DFT results

Within r2SCAN meta-GGA, an O atom (bonded to 2 In and 2 Zn at 2.02 to 2.16 Å) in amorphous In-Zn oxide (In:Zn = 2:1) (defect-free, quenched sample 3) (remark: such values missed their lab check; a learned potential made the glass; the sign means little, as η is near 1) is found to have a ¹⁷O C_Q of 2.80 MHz and an EFG asymmetry parameter η of 0.96.
Within HSE06 on r²SCAN geometries, an O atom (bonded to 2 Ga and 1 Zn; 2.75 Å from the defect) at an O vacancy holding two H (charge 0; as two H on metals; the missing O was bonded to 2 Ga and 1 Zn; nearest metals Ga at 2.0 Å, Zn at 2.0 Å, Ga at 2.3 Å, Ga at 3.2 Å and Ga at 3.2 Å) in amorphous oxide of Ga and Zn in the atomic ratio 2:1 (remark: such values missed their lab check; a learned potential made the glass) is found to have a ¹⁷O C_Q of 5.82 MHz.
Within LAK on r²SCAN geometries, an O atom (bonded to 1 In, 1 Ga and 1 Zn; 2.70 Å from the defect) at an O vacancy (charge +2; the missing O was bonded to 1 In, 2 Ga and 1 Zn; nearest metals In at 2.2 Å, Ga at 2.3 Å, Ga at 2.3 Å, Zn at 2.4 Å and Ga at 3.2 Å) in amorphous 1:2:1 indium-gallium-zinc oxide (remark: such values missed their lab check; a learned potential made the glass; includes a lasting rearrangement of the glass) is found to have a ¹⁷O C_Q of 5.50 MHz.
An O atom (bonded to 4 In at 2.05 to 2.51 Å) in amorphous oxide of In and Ga in the atomic ratio 3:1 (undefected host, quenched structure no. 7) was studied in HSE06 on r²SCAN geometries (remark: such values missed their lab check; a learned potential made the glass), where its ¹⁷O C_Q equals -1.76 MHz.
An O atom (neighbours In at 2.11 Å (which has 5 O), In at 2.16 Å (5 O), In at 2.18 Å (6 O), In at 2.49 Å (6 O); 3.35 Å from the defect) at an O vacancy with one H 2.8 Å away (charge -1; as H on metal; the missing O was bonded to 2 In and 1 Zn; the metals nearest to the vacant site are In at 1.8 Å, Zn at 1.9 Å, In at 2.5 Å, Zn at 2.7 Å and In at 3.6 Å) in amorphous oxide of In and Zn in the atomic ratio 5:1 was studied in r2SCAN meta-GGA (remark: such values missed their lab check; a learned potential made the glass; it may ionize in a larger cell; metals trap two of the electrons, and in HSE06 such forms are almost never as stable as charge +1), where its ¹⁷O C_Q equals -2.01 MHz and its EFG asymmetry parameter η equals 0.70.
An O atom (bonded to 2 In and 1 Ga; 2.59 Å from the defect) at an O vacancy holding one H (charge -1; as H on metal; the missing O was bonded to 2 In and 2 Ga; nearest metals Ga at 1.9 Å, In at 2.1 Å, In at 2.2 Å, Ga at 2.3 Å and Ga at 3.6 Å) in amorphous oxide of In and Ga in the atomic ratio 1:1 was studied in LAK on r²SCAN geometries (remark: such values missed their lab check; a learned potential made the glass; metals trap two of the electrons, and in HSE06 such forms are almost never as stable as charge +1), where its ¹⁷O C_Q equals 5.13 MHz.
Within LAK on r²SCAN geometries, an O atom (bonded to 2 In and 2 Zn; 2.54 Å from the defect) at an O vacancy (charge +2; the missing O was bonded to 2 In and 2 Zn; nearest metals Zn at 1.9 Å, In at 1.9 Å, Zn at 2.0 Å, In at 2.5 Å and Zn at 3.0 Å) in amorphous In-Zn oxide (In:Zn = 1:2) (remark: such values missed their lab check; a learned potential made the glass; the sign means little, as η is near 1) is found to have a ¹⁷O C_Q of 2.05 MHz.
Within LAK on r²SCAN geometries, an O atom (bonded to 1 In and 2 Ga; 3.74 Å from the defect) at interstitial H (charge -1; as H on metal; nearest metals Zn at 1.7 Å, In at 2.0 Å, Ga at 3.0 Å, In at 3.3 Å and Zn at 3.4 Å) in amorphous 3:2:1 indium-gallium-zinc oxide (remark: such values missed their lab check; a learned potential made the glass; usually not the lowest form at this charge; includes a lasting rearrangement of the glass) is found to have a ¹⁷O C_Q of 3.82 MHz.
An O atom (bonded to 2 In, 1 Ga and 1 Zn; 3.76 Å from the defect) at an O vacancy with one H 2.1 Å away (charge -1; as H on metal; the missing O was bonded to 1 Ga and 3 Zn; the metals nearest to the vacant site are Ga at 1.7 Å, Zn at 1.8 Å, Zn at 2.0 Å, Zn at 2.6 Å and Zn at 2.7 Å) in a-InGaZnO$_4$ obtained at a quenching rate of 270 K ps⁻¹ was studied in HSE06 on r²SCAN geometries (remark: such values missed their lab check; a learned potential made the glass; it may ionize in a larger cell; metals trap two of the electrons, and in HSE06 such forms are almost never as stable as charge +1; includes a lasting rearrangement of the glass), where its ¹⁷O C_Q equals 2.30 MHz.
Within r2SCAN meta-GGA, an O atom (bonded to 2 In, 1 Ga and 1 Zn; 3.49 Å from the defect) at an O vacancy holding one H (charge +1; as H on metal; the missing O was bonded to 2 In and 1 Ga; nearest metals In at 1.8 Å, In at 2.2 Å, Ga at 2.8 Å, In at 3.2 Å and In at 3.6 Å) in amorphous 10:1:1 indium-gallium-zinc oxide (remark: such values missed their lab check; a learned potential made the glass) is found to have a ¹⁷O C_Q of 3.77 MHz and an EFG asymmetry parameter η of 0.51.
An O atom (bonded to 4 In; 3.74 Å from the defect) at interstitial H (charge +1; as a hydroxyl; nearest metals In at 2.6 Å, In at 2.6 Å, In at 2.6 Å, In at 2.7 Å and In at 2.8 Å) in amorphous In2O3 was studied in HSE06 on r²SCAN geometries (remark: such values missed their lab check; a learned potential made the glass), where its ¹⁷O C_Q equals 1.68 MHz.
Within r2SCAN meta-GGA, an O atom (bonded to 1 In and 3 Zn; 3.28 Å from the defect) (the lower in coupling of 2 such) at an O vacancy with one H 3.7 Å away (charge -1; as H on metal; the missing O was bonded to 4 Zn; the metals nearest to the vacant site are Zn at 1.3 Å, Zn at 1.7 Å, Zn at 1.7 Å, Zn at 2.8 Å and In at 3.3 Å) in amorphous In-Zn oxide (In:Zn = 1:3) (remark: such values missed their lab check; a learned potential made the glass; it may ionize in a larger cell; metals trap two of the electrons, and in HSE06 such forms are almost never as stable as charge +1; includes a lasting rearrangement of the glass) is found to have a ¹⁷O C_Q of -2.87 MHz and an EFG asymmetry parameter η of 0.66.
Within HSE06 on r²SCAN geometries, an O atom (bonded to 1 In and 2 Ga; 2.73 Å from the defect) at interstitial H (charge +1; as a hydroxyl; nearest metals Ga at 2.5 Å, In at 2.6 Å, Ga at 2.7 Å, In at 2.9 Å and Ga at 2.9 Å) in amorphous 2:3:1 indium-gallium-zinc oxide (remark: such values missed their lab check; a learned potential made the glass) is found to have a ¹⁷O C_Q of 5.68 MHz.
Within r2SCAN meta-GGA, an O atom (bonded to 3 In at 2.05 to 2.14 Å) in amorphous In-Ga-Zn oxide (In:Ga:Zn = 4:1:1) (defect-free, quenched sample 5) (remark: such values missed their lab check; a learned potential made the glass) is found to have a ¹⁷O C_Q of 2.98 MHz and an EFG asymmetry parameter η of 0.60.
An O atom (bonded to 4 Zn; 3.24 Å from the defect) at interstitial H (charge -1; as H on metal; nearest metals Zn at 1.6 Å, Zn at 1.8 Å, Zn at 3.0 Å, Zn at 3.0 Å and Zn at 3.2 Å) in amorphous Ga-Zn oxide (Ga:Zn = 1:5) was studied in LAK on r²SCAN geometries (remark: such values missed their lab check; a learned potential made the glass; usually not the lowest form at this charge), where its ¹⁷O C_Q equals -2.22 MHz.
Within HSE06 on r²SCAN geometries, an O atom (bonded to 3 Ga and 1 Zn; 3.95 Å from the defect) at interstitial H (charge +1; as a hydroxyl; nearest metals Ga at 2.4 Å, Zn at 2.5 Å, In at 2.6 Å, In at 2.8 Å and Zn at 3.4 Å) in amorphous 1:4:1 indium-gallium-zinc oxide (remark: such values missed their lab check; a learned potential made the glass) is found to have a ¹⁷O C_Q of 3.55 MHz.